Computed values

At the DFT-PBE level, As₂CdPb (P4̄m2) (at 4 GPa) shows a relative volume change of -7.588 %.

According to DFT-PBE, ordered SrZr₀.₅Ti₀.₅O₃ (P4/mmm) (at 3 GPa) has a relative volume change of -1.786 %.

According to DFT-r2SCAN, Ge₂SrZn₂ (I4/mmm) (at 1 GPa) has a relative volume change of -1.475 %.

At the PBE+D3(BJ) level, trigonal selenium (at 6 GPa) shows a relative volume change of -13.53 %.

At the DFT-r2SCAN level, F₆MgPb (P4/mmm) (at 4.5 GPa) shows a relative volume change of -5.848 %.

At the DFT-PBE level, Ga₂NP (P4̄m2) (at 2 GPa) shows a relative volume change of -1.794 %.

According to DFT-PBEsol, Ir₃Ru₄ (P3m1) (at 6 GPa) has a relative volume change of -1.559 %.

At the DFT (LDA) level, ordered Ga₀.₂₅Al₀.₇₅Sb (P4̄m2) (at 4 GPa) shows a relative volume change of -5.999 %.